Calculated properties

Ta2Cr3Ge (R-3m); DFT-r2SCAN; nearest-neighbour spacing d(Cr–Cr) 2.42 Å; Cr–Ge nearest-neighbor distance 2.48 Å; Ta–Ge nearest-neighbor distance 2.85 Å
C8H20Br2N2 (P21/c); r²SCAN+rVV10; C–H nearest-neighbor distance 1.09 Å; C–N nearest-neighbor distance 1.50 Å; H–Br nearest-neighbor distance 2.71 Å
V4O5(PO4)2 (P1); r²SCAN+U; P–O nearest-neighbor distance 1.51 Å; V–O nearest-neighbor distance 1.63 Å
HgV2O2F8 (P-1); r²SCAN+rVV10; V–O nearest-neighbor distance 1.55 Å; V–F nearest-neighbor distance 1.80 Å; Hg–F nearest-neighbor distance 2.20 Å
CeCoSi (P4/nmm); DFT-r2SCAN; Co–Si nearest-neighbor distance 2.33 Å; Ce–Co nearest-neighbor distance 2.96 Å
FeRuP2 (Pmc21); DFT-r2SCAN; Fe–P nearest-neighbor distance 2.22 Å; Ru–P nearest-neighbor distance 2.29 Å
YbPb3 (Pm-3m); DFT-r2SCAN; Yb–Pb nearest-neighbor distance 3.44 Å
Ba2ScZrSe6 (Fm-3m); r²SCAN+rVV10; Sc–Se nearest-neighbor distance 2.60 Å; Zr–Se nearest-neighbor distance 2.62 Å; Ba–Se nearest-neighbor distance 3.69 Å
Ca3Zn3Al (C2/m); DFT-r2SCAN; Zn–Al nearest-neighbor distance 2.58 Å; nearest-neighbour spacing d(Zn–Zn) 2.58 Å; Ca–Zn nearest-neighbor distance 3.10 Å
Na5HF4 (R-3m); DFT-r2SCAN; Na–F nearest-neighbor distance 2.30 Å; Na–H nearest-neighbor distance 2.35 Å
Rh3Sn2 (P-3m1); DFT-r2SCAN; Rh–Sn nearest-neighbor distance 2.60 Å
LaScS3 (Pnma); DFT-r2SCAN; Sc–S nearest-neighbor distance 2.50 Å; La–S nearest-neighbor distance 2.98 Å
YMg5Pd6 (P2/m); DFT-r2SCAN; Mg–Pd nearest-neighbor distance 2.73 Å; Y–Pd nearest-neighbor distance 2.84 Å
6H-perovskite Ba3ZrIr2O9; DFT-r2SCAN; Ir–O nearest-neighbor distance 2.01 Å; Zr–O nearest-neighbor distance 2.09 Å; Ba–O nearest-neighbor distance 2.83 Å
AmSn(PO4)2 (C2/m); DFT-r2SCAN; P–O nearest-neighbor distance 1.51 Å; Sn–O nearest-neighbor distance 2.01 Å; Am–O nearest-neighbor distance 2.60 Å
Cs4TlMn3Br12 (Im-3m); r²SCAN+U+rVV10; Mn–Br nearest-neighbor distance 2.57 Å; Tl–Br nearest-neighbor distance 2.90 Å; Cs–Br nearest-neighbor distance 3.87 Å